DFT results

Calculations on the Σ21 (4-21)[11-2] symmetric tilt grain boundary in diamond-cubic Si with r2SCAN meta-GGA yield a minimum Si-Si separation of 2.28 angstrom.